## YFe (P63/mmc)
r2SCAN+rVV10 results
enthalpy of formation: 0.15 eV atom⁻¹

## V12RuGe3 (No. 47)
r²SCAN results
real part of the dielectric function at 633 nm: -5.6
dielectric loss factor ε″ at 633 nm wavelength: 29

## BaHf2N3 (No. 71)
r²SCAN results
Fermi-level density of states g(EF) in the presence of SOC: 0.26 per eV per atom

## Mg2ScMoO6 (P1)
r2SCAN+U results
average spin moment per Mo atom including induced moments: 1 Bohr magnetons

## Péligot's salt (potassium chlorochromate)
r²SCAN results
electron density-of-states effective mass: 11 mₑ
effective density of states for electrons at room temperature: 9.1e+20 cm^-3
CB1–CB2 separation: 0.00 eV
hole effective mass mh*: 9.8 mₑ
valence-band density-of-states effective mass: 16 mₑ
VB effective density of states at room temperature: 1.6e+21 cm^-3

## Mg2TiPt9 (P4/mmm)
r²SCAN results
Bader partial charge averaged over Mg sites: 1.66 e
Bader partial charge averaged over Ti sites: 1.70 e
Bader partial charge averaged over Pt sites: -0.56 e

## Tl3GdBr6 (C2)
r2SCAN+rVV10 results
saturation magnetization: 0.21 T

## LaAlSi2 (No. 164)
r²SCAN results
N_5d(EF) of La in states/(eV·La atom): 0.36
N_4f(EF) of La in states/(eV·La atom): 0.11
N_3p(EF) of Al in states/(eV·Al atom): 0.12
N_3p(EF) of Si in states/(eV·Si atom): 0.14